Computed values

crystal	system	functional	remark	result
the reaction Ta(N(CH3)2)2(NH)* → Ta(N(CH3)2)(NH)* + N(CH3)2* on N-terminated ε-TaN(10-11)	-	harmonic transition-state theory on RPBE//rev-vdW-DF2	-	log₁₀ of the forward rate constant k_f (s⁻¹) at 200 °C 1.7; log₁₀ of the forward rate constant k_f (s⁻¹) at 300 °C 3.7; log₁₀ of the forward rate constant k_f (s⁻¹) at 400 °C 5.1; log10 of the reverse rate constant in s⁻¹ at 300 °C, per site at unit coverages 7.6
iodine transfer from adsorbed SiI2OCH(CH2N(CH3)2)(CH3) to the Ni/Si-terminated NiSi(111) surface leaving adsorbed SiIOCH(CH2N(CH3)2)(CH3)	-	harmonic transition-state theory on optB88-vdW//rev-vdW-DF2	the same calculation in rev-vdW-DF2 missed its lab check on barriers	log₁₀ of the forward rate constant k_f (s⁻¹) at 200 °C 11.7; log₁₀ of the forward rate constant k_f (s⁻¹) at 300 °C 11.9; log₁₀ of the forward rate constant k_f (s⁻¹) at 400 °C 12.0; log10 of the reverse rate constant in s⁻¹ at 300 °C, per site at unit coverages 8.9
CCH2CH2CCCH2CHC* + O* → CCH2CH2CCCHCHC* + OH* step on the (0001) surface of Ru	-	harmonic transition-state theory on r2SCAN+rVV10//rev-vdW-DF2	the same calculation in rev-vdW-DF2 missed its lab check on barriers	log10 of the forward rate constant in s⁻¹ at 200 °C, per site at unit coverages -4.1; log10 of the forward rate constant in s⁻¹ at 300 °C, per site at unit coverages -1.1; log10 of the forward rate constant in s⁻¹ at 400 °C, per site at unit coverages 1.0; log10 of the reverse rate constant in s⁻¹ at 300 °C, per site at unit coverages 3.0
reaction Mo(CH2CHCH2)Cp(CO)2* + H* → Mo(CH2CHCH2)(CO)2* + CpH* on Mo(321)	-	harmonic transition-state theory on r2SCAN+rVV10//rev-vdW-DF2	the same calculation in rev-vdW-DF2 missed its lab check on barriers; the barrier may be far too high, as the path may not begin at the reactant's lowest pose; only an estimate, as no saddle converged	log10 of the forward rate constant in s⁻¹ at 200 °C, per site at unit coverages -20.7; log10 of the forward rate constant in s⁻¹ at 300 °C, per site at unit coverages -14.5; log10 of the forward rate constant in s⁻¹ at 400 °C, per site at unit coverages -10.2; log10 of the reverse rate constant in s⁻¹ at 300 °C, per site at unit coverages -18.6
reaction AlH(acac)* → Al(acac)* + H* on Al-terminated θ-CuAl2(001)	acac: acetylacetonate	harmonic transition-state theory on RPBE//rev-vdW-DF2	the surface itself rearranges	log₁₀ of the forward rate constant k_f (s⁻¹) at 200 °C 2.2; log₁₀ of the forward rate constant k_f (s⁻¹) at 300 °C 4.2; log₁₀ of the forward rate constant k_f (s⁻¹) at 400 °C 5.6; log10 of the reverse rate constant in s⁻¹ at 300 °C, per site at unit coverages 10.0
SiClOH* → SiOH* + Cl* on the Si-terminated Mo5Si3(110) surface	-	harmonic transition-state theory on RPBE//rev-vdW-DF2	-	log₁₀ of the forward rate constant k_f (s⁻¹) at 200 °C 3.1; log₁₀ of the forward rate constant k_f (s⁻¹) at 300 °C 4.8; log₁₀ of the forward rate constant k_f (s⁻¹) at 400 °C 5.9; log10 of the reverse rate constant in s⁻¹ at 300 °C, per site at unit coverages 3.5
H-transfer step from adsorbed CH3C(CH2)CH3 to the Cu(111) surface, CH3C(CH2)CH3* → CH3C(CH2)CH2* + H*	-	harmonic transition-state theory on RPBE//rev-vdW-DF2	the reactant is unbound in this method, so this means little	log₁₀ of the forward rate constant k_f (s⁻¹) at 200 °C 0.0; log₁₀ of the forward rate constant k_f (s⁻¹) at 300 °C 2.2; log₁₀ of the forward rate constant k_f (s⁻¹) at 400 °C 3.7
bond scission in adsorbed SiCl3N(CH3)2 yielding SiCl2N(CH3)2* + Cl* on the Si/Ti-terminated (131) plane of the C54 polymorph of TiSi2 (Miller indices for a < b < c)	-	harmonic transition-state theory on optB88-vdW//rev-vdW-DF2	the same calculation in rev-vdW-DF2 missed its lab check on barriers	log₁₀ of the forward rate constant k_f (s⁻¹) at 200 °C 10.7; log₁₀ of the forward rate constant k_f (s⁻¹) at 300 °C 11.0; log₁₀ of the forward rate constant k_f (s⁻¹) at 400 °C 11.2; log10 of the reverse rate constant in s⁻¹ at 300 °C, per site at unit coverages -8.5; log10 of the reactive sticking coefficient at 300 °C 0.0